Simulation summary

harmonic transition-state theory on r2SCAN+rVV10//rev-vdW-DF2 predicts that the reaction Zr(N(CH3)2)(Cp)* → Zr(Cp)* + N(CH3)2* on Al-terminated D023-ZrAl3(110) (remark: the same calculation in rev-vdW-DF2 missed its lab check on barriers; the barrier may be too low, as DFT didn't follow the whole path) has a decadic logarithm of the forward rate coefficient in s⁻¹ at 200 °C of 1.1, a decadic logarithm of the forward rate coefficient in s⁻¹ at 300 °C of 3.2, a decadic logarithm of the forward rate coefficient in s⁻¹ at 400 °C of 4.7 and a log10 of the reverse rate constant in s⁻¹ at 300 °C, per site at unit coverages of 0.0.
harmonic transition-state theory on optB88-vdW//rev-vdW-DF2 gives the step in which adsorbed CH₂C and adsorbed O react to give adsorbed CHC and adsorbed OH on Ir(100) (remark: the same calculation in rev-vdW-DF2 missed its lab check on barriers; a stray imaginary mode, so a lower structure may lie near) a log10 of the forward rate constant in s⁻¹ at 200 °C, per site at unit coverages of 3.6, a log10 of the forward rate constant in s⁻¹ at 300 °C, per site at unit coverages of 5.4, a log10 of the forward rate constant in s⁻¹ at 400 °C, per site at unit coverages of 6.6 and a log10 of the reverse rate constant in s⁻¹ at 300 °C, per site at unit coverages of 2.5.
harmonic transition-state theory on rev-vdW-DF2 gives the reaction Si3H8* → SiH3SiHSiH3* + H* on Co/Si-terminated CoSi(100) precovered with 4.3 PF3 per nm² (1.17 nm² cell) (remark: this method missed its lab check on clean surfaces' barriers; further bonds break past the saddle) a decadic logarithm of the forward rate coefficient in s⁻¹ at 200 °C of -1.5, a decadic logarithm of the forward rate coefficient in s⁻¹ at 300 °C of 0.8, a decadic logarithm of the forward rate coefficient in s⁻¹ at 400 °C of 2.5 and a common logarithm of the reaction probability per surface collision from the gas phase at 300 °C, layer blocking not included of -7.0.
harmonic transition-state theory on RPBE//rev-vdW-DF2 gives CCHCHCHCCHCHC* → CHCHCCHCHCHC* + C* on Pt(111) a decadic logarithm of the forward rate coefficient in s⁻¹ at 200 °C of -2.6, a decadic logarithm of the forward rate coefficient in s⁻¹ at 300 °C of 0.1, a decadic logarithm of the forward rate coefficient in s⁻¹ at 400 °C of 2.0 and a log10 of the reverse rate constant in s⁻¹ at 300 °C, per site at unit coverages of 1.4.
harmonic transition-state theory on rev-vdW-DF2 predicts that the reaction SiBr3CH3* → SiBr2CH3* + Br* on Mo/Si-terminated tetragonal MoSi2(110) (remark: this method missed its lab check on barriers; further bonds break past the saddle) has a decadic logarithm of the forward rate coefficient in s⁻¹ at 200 °C of 9.0, a decadic logarithm of the forward rate coefficient in s⁻¹ at 300 °C of 9.7, a decadic logarithm of the forward rate coefficient in s⁻¹ at 400 °C of 10.1, a log10 of the reverse rate constant in s⁻¹ at 300 °C, per site at unit coverages of 4.8 and a log10 of the reactive sticking coefficient at 300 °C of 0.0.
harmonic transition-state theory on RPBE//rev-vdW-DF2 predicts that MoI₄* → MoI₃* + I* on Mo(110) already carrying 23.2 × 10¹⁴ B adatoms/cm² (periodic surface cell of 1.12 square nanometres) (remark: the saddle is mainly another motion than the bond's breaking; may be too fast, as any rise to the separated fragments isn't counted) has a decadic logarithm of the forward rate coefficient in s⁻¹ at 200 °C of 11.3, a decadic logarithm of the forward rate coefficient in s⁻¹ at 300 °C of 11.4, a decadic logarithm of the forward rate coefficient in s⁻¹ at 400 °C of 11.5 and a log10 of the reactive sticking coefficient at 300 °C of 0.0.
harmonic transition-state theory on RPBE//rev-vdW-DF2 predicts that the reaction Ni(dmap)2* → Ni(CH3N(CH3)CH2C(CH3)O)(dmap)* + H* on Al/Ni-terminated NiAl(110) precovered with 4.9 Al(CH3) per nm² (1.64 nm² cell, dmap: 1-dimethylamino-2-propoxide) (remark: the layer rearranges into a higher form than its reference, and a lower one may exist; an adsorbed state may be short-lived; the barrier may be too high, as the path starts above the reactants' lowest state; the reactant is unbound in this method, so this means little) has a decadic logarithm of the forward rate coefficient in s⁻¹ at 200 °C of -8.6, a decadic logarithm of the forward rate coefficient in s⁻¹ at 300 °C of -5.1 and a decadic logarithm of the forward rate coefficient in s⁻¹ at 400 °C of -2.5.
harmonic transition-state theory on rev-vdW-DF2 gives the reaction Ru(Me-amd)2(CO)2* + H* → Ru(Me-amd)(CO)2* + HMe-amd* on Ru(10-15) precovered with 11.8 H per nm² (1.69 nm² cell, HMe-amd: N,N'-dimethylacetamidine, Me-amd: N,N'-dimethylacetamidinate) (remark: this method missed its lab check on clean surfaces' barriers; an adsorbed state may be short-lived; the barrier may be far too high, as the path may not begin at the reactant's lowest pose; the barrier may be too low, as DFT didn't follow the whole path; DFT didn't follow the whole path; may be too fast, as any rise to the separated fragments isn't counted) a log10 of the forward rate constant in s⁻¹ at 200 °C, per site at unit coverages of -10.4, a log10 of the forward rate constant in s⁻¹ at 300 °C, per site at unit coverages of -6.3 and a log10 of the forward rate constant in s⁻¹ at 400 °C, per site at unit coverages of -3.5.
harmonic transition-state theory on rev-vdW-DF2 predicts that the reaction Rh(hfac)(CO)2* → Rh(CF3C(O)CC(CF3)O)(CO)2* + H* on Rh(111) precovered with 23.5 B per nm² (1.57 nm² cell, hfac: hexafluoroacetylacetonate) (remark: this method missed its lab check on clean surfaces' barriers; the surface itself rearranges; the layer has a lower arrangement that the search missed; the barrier may be too high, as the path starts above the reactants' lowest state; the layer rearranges into a higher form than its reference, and a lower one may exist; the search may have missed a lower arrangement of the layer; only an estimate, as no saddle converged; may be too fast, as any rise to the separated fragments isn't counted) has a decadic logarithm of the forward rate coefficient in s⁻¹ at 200 °C of -5.3, a decadic logarithm of the forward rate coefficient in s⁻¹ at 300 °C of -1.9 and a decadic logarithm of the forward rate coefficient in s⁻¹ at 400 °C of 0.6.
harmonic transition-state theory on optB88-vdW//rev-vdW-DF2 gives the reaction CHCC* → CH* + C2* on Si/Ti-terminated Ti5Si3(0001) (remark: the same calculation in rev-vdW-DF2 missed its lab check on barriers; the program warned about an electronic state) a decadic logarithm of the forward rate coefficient in s⁻¹ at 200 °C of -1.2, a decadic logarithm of the forward rate coefficient in s⁻¹ at 300 °C of 1.3 and a decadic logarithm of the forward rate coefficient in s⁻¹ at 400 °C of 3.1.
harmonic transition-state theory on optB88-vdW//rev-vdW-DF2 predicts that the reaction Al(CH2CHCH2)(N(CH3)2)* → Al(N(CH3)2)* + CH2CHCH2* on Al-terminated Ni2Al3(10-11) (remark: the same calculation in rev-vdW-DF2 missed its lab check on barriers; the barrier may be too low, as DFT didn't follow the whole path) has a decadic logarithm of the forward rate coefficient in s⁻¹ at 200 °C of 2.5, a decadic logarithm of the forward rate coefficient in s⁻¹ at 300 °C of 4.5, a decadic logarithm of the forward rate coefficient in s⁻¹ at 400 °C of 5.9 and a log10 of the reverse rate constant in s⁻¹ at 300 °C, per site at unit coverages of 5.0.
harmonic transition-state theory on optB88-vdW//rev-vdW-DF2 predicts that Si₂H₆* + Br* → SiH₃SiH₂* + HBr* on the Si-terminated HfSi(210) surface (b < c < a) (remark: the same calculation in rev-vdW-DF2 missed its lab check on barriers; an adsorbate has partly split) has a log10 of the forward rate constant in s⁻¹ at 200 °C, per site at unit coverages of -5.1, a log10 of the forward rate constant in s⁻¹ at 300 °C, per site at unit coverages of -1.9, a log10 of the forward rate constant in s⁻¹ at 400 °C, per site at unit coverages of 0.4 and a log10 of the reverse rate constant in s⁻¹ at 300 °C, per site at unit coverages of 9.4.
harmonic transition-state theory on optB88-vdW//rev-vdW-DF2 predicts that the reaction cyclo[CH(SiI2)CHCHCHCH]* → (Cp)* + SiI2* on Ni/Si-terminated NiSi(010) (axes b < a < c) (remark: the same calculation in rev-vdW-DF2 missed its lab check on barriers; a bond is so stretched that an adsorbate may be little more than its pieces; the barrier may be far too high, as the path may not begin at the reactant's lowest pose) has a decadic logarithm of the forward rate coefficient in s⁻¹ at 200 °C of 2.8, a decadic logarithm of the forward rate coefficient in s⁻¹ at 300 °C of 4.6 and a decadic logarithm of the forward rate coefficient in s⁻¹ at 400 °C of 5.9.
harmonic transition-state theory on rev-vdW-DF2 predicts that the reaction Al(CH3)2Cl* → Al(CH3)2* + Cl* on Al/Co-terminated CoAl(110) precovered with 3.3 CH2CHCH2 per nm² (0.91 nm² cell) (remark: this method missed its lab check on clean surfaces' barriers; the barrier may be too high, as the path starts above the reactants' lowest state; the layer rearranges into a higher form than its reference, and a lower one may exist; no saddle, and the path may rise further; may be too fast, as any rise to the separated fragments isn't counted) has a decadic logarithm of the forward rate coefficient in s⁻¹ at 200 °C of 7.0, a decadic logarithm of the forward rate coefficient in s⁻¹ at 300 °C of 7.9, a decadic logarithm of the forward rate coefficient in s⁻¹ at 400 °C of 8.5 and a common logarithm of the reaction probability per surface collision from the gas phase at 300 °C, layer blocking not included of 0.0.
harmonic transition-state theory on optB88-vdW//rev-vdW-DF2 predicts that the dissociation of Si₃H₈* into SiH₃SiH₂SiH₂* and H* on the Si-terminated (112) surface of tetragonal WSi₂ precovered with 14.5 Si/nm² (periodic surface cell of 1.24 square nanometres) (remark: the same calculation in rev-vdW-DF2 missed its lab check on clean surfaces' barriers; the surface itself rearranges; the layer rearranges into a lower form than its reference; an adsorbed state may be short-lived; the barrier may be far too high, as the path may not begin at the reactant's lowest pose; the search may have missed a lower arrangement of the layer) has a decadic logarithm of the forward rate coefficient in s⁻¹ at 200 °C of 4.5, a decadic logarithm of the forward rate coefficient in s⁻¹ at 300 °C of 5.7 and a decadic logarithm of the forward rate coefficient in s⁻¹ at 400 °C of 6.6.
harmonic transition-state theory on rev-vdW-DF2 predicts that the reaction AlH2(N(CH3)2)* → AlH(N(CH3)2)* + H* on Al/Cu-terminated θ-CuAl2(101) (remark: this method missed its lab check on barriers) has a decadic logarithm of the forward rate coefficient in s⁻¹ at 200 °C of 9.7, a decadic logarithm of the forward rate coefficient in s⁻¹ at 300 °C of 10.3, a decadic logarithm of the forward rate coefficient in s⁻¹ at 400 °C of 10.8, a log10 of the reverse rate constant in s⁻¹ at 300 °C, per site at unit coverages of 10.2 and a log10 of the reactive sticking coefficient at 300 °C of 0.0.
harmonic transition-state theory on optB88-vdW//rev-vdW-DF2 gives the reaction HfCpCl* → HfCl* + (Cp)* on Hf/N-terminated HfN(100) (remark: the same calculation in rev-vdW-DF2 missed its lab check on barriers; only an estimate, as no saddle converged) a decadic logarithm of the forward rate coefficient in s⁻¹ at 200 °C of -5.4, a decadic logarithm of the forward rate coefficient in s⁻¹ at 300 °C of -2.1, a decadic logarithm of the forward rate coefficient in s⁻¹ at 400 °C of 0.3 and a log10 of the reverse rate constant in s⁻¹ at 300 °C, per site at unit coverages of 7.0.
harmonic transition-state theory on optB88-vdW//rev-vdW-DF2 gives the elementary step Si₃H₈(ads) + Cl(ads) → SiH₃SiH₂SiH₂(ads) + HCl(ads) on Si-terminated Mo₃Si(110) at a precoverage of 8.9 Cl nm⁻² (periodic surface cell of 1.35 square nanometres) (remark: the same calculation in rev-vdW-DF2 missed its lab check on clean surfaces' barriers; the layer rearranges into a higher form than its reference, and a lower one may exist; the barrier may be too high, as the path starts above the reactants' lowest state) a log10 of the forward rate constant in s⁻¹ at 200 °C, per site at unit coverages of -29.5, a log10 of the forward rate constant in s⁻¹ at 300 °C, per site at unit coverages of -22.6 and a log10 of the forward rate constant in s⁻¹ at 400 °C, per site at unit coverages of -17.8.
harmonic transition-state theory on r2SCAN+rVV10//rev-vdW-DF2 predicts that the reaction C2* → 2 C* on Ru/Si-terminated CsCl-type RuSi(110) precovered with 12.3 Si per nm² (periodic surface cell of 0.97 square nanometres) (remark: the same calculation in rev-vdW-DF2 missed its lab check on clean surfaces' barriers; the surface itself rearranges; the saddle has no imaginary mode on a rigid slab) has a decadic logarithm of the forward rate coefficient in s⁻¹ at 200 °C of -3.1, a decadic logarithm of the forward rate coefficient in s⁻¹ at 300 °C of -0.3 and a decadic logarithm of the forward rate coefficient in s⁻¹ at 400 °C of 1.7.
harmonic transition-state theory on optB88-vdW//rev-vdW-DF2 gives the reaction Cu(P(CH3)3)(Cp)* → Cu(cyclo[CCHCHCHCH])(P(CH3)3)* + H* on Al/Cu-terminated η2-CuAl(001) (axes b < c < a) (remark: the same calculation in rev-vdW-DF2 missed its lab check on barriers) a decadic logarithm of the forward rate coefficient in s⁻¹ at 200 °C of 3.0, a decadic logarithm of the forward rate coefficient in s⁻¹ at 300 °C of 4.8, a decadic logarithm of the forward rate coefficient in s⁻¹ at 400 °C of 6.1, a log10 of the reverse rate constant in s⁻¹ at 300 °C, per site at unit coverages of -1.0 and a log10 of the reactive sticking coefficient at 300 °C of 0.0.
harmonic transition-state theory on optB88-vdW//rev-vdW-DF2 predicts that the reaction Ta((CH3)3CN)(N(CH3)2)3(NH3)* → Ta((CH3)3CN)(HN(CH3)2)(N(CH3)2)2(NH2)* on N-terminated ε-TaN(10-11) (remark: the same calculation in rev-vdW-DF2 missed its lab check on barriers; a pose with a barely broken bond is lower; further bonds break past the saddle) has a decadic logarithm of the forward rate coefficient in s⁻¹ at 200 °C of 4.4, a decadic logarithm of the forward rate coefficient in s⁻¹ at 300 °C of 6.1 and a decadic logarithm of the forward rate coefficient in s⁻¹ at 400 °C of 7.3.
harmonic transition-state theory on RPBE//rev-vdW-DF2 gives dissociation of adsorbed SiH₂OC(CH₃)(CHC(CH₃)(O)) into adsorbed SiHOC(CH₃)(CHC(CH₃)(O)) and an adsorbed H atom on the (0001) surface of Co (remark: the barrier may be far too high, as the path may not begin at the reactant's lowest pose) a decadic logarithm of the forward rate coefficient in s⁻¹ at 200 °C of 10.7, a decadic logarithm of the forward rate coefficient in s⁻¹ at 300 °C of 11.1, a decadic logarithm of the forward rate coefficient in s⁻¹ at 400 °C of 11.4 and a log10 of the reverse rate constant in s⁻¹ at 300 °C, per site at unit coverages of 9.8.
harmonic transition-state theory on optB88-vdW//rev-vdW-DF2 gives Si₃H₈* → SiH₃SiHSiH₃* + H* on CoSi₂(111), Si-terminated, 3.6 CO nm⁻² precoverage (periodic surface cell of 1.12 square nanometres) (remark: the same calculation in rev-vdW-DF2 missed its lab check on clean surfaces' barriers) a decadic logarithm of the forward rate coefficient in s⁻¹ at 200 °C of 6.4, a decadic logarithm of the forward rate coefficient in s⁻¹ at 300 °C of 7.4 and a decadic logarithm of the forward rate coefficient in s⁻¹ at 400 °C of 8.1.
harmonic transition-state theory on rev-vdW-DF2 predicts that H transfer from adsorbed Ti(CH₃)Cl₃ to the surface, leaving adsorbed Ti(CH₂)Cl₃, on Si-terminated C54-TiSi₂(111) already bearing 3.7 N(CH₃)₂ per square nanometer (periodic surface cell of 1.36 square nanometres) (remark: this method missed its lab check on clean surfaces' barriers; the barrier may be far too high, as the path may not begin at the reactant's lowest pose; may be too fast, as any rise to the separated fragments isn't counted) has a decadic logarithm of the forward rate coefficient in s⁻¹ at 200 °C of -2.3, a decadic logarithm of the forward rate coefficient in s⁻¹ at 300 °C of 0.0, a decadic logarithm of the forward rate coefficient in s⁻¹ at 400 °C of 1.6 and a common logarithm of the reaction probability per surface collision from the gas phase at 300 °C, layer blocking not included of -11.6.
harmonic transition-state theory on rev-vdW-DF2 gives the reaction Ti(CH3)Cl3* → Ti(CH2)Cl3* + H* on Al-terminated Al3Ti(110) precovered with 17.1 H per nm² (1.4 nm² cell) (remark: this method missed its lab check on clean surfaces' barriers; the search may have missed a lower arrangement of the layer; a lower path may have been missed; may be too fast, as any rise to the separated fragments isn't counted) a decadic logarithm of the forward rate coefficient in s⁻¹ at 200 °C of 1.3, a decadic logarithm of the forward rate coefficient in s⁻¹ at 300 °C of 3.2 and a decadic logarithm of the forward rate coefficient in s⁻¹ at 400 °C of 4.6.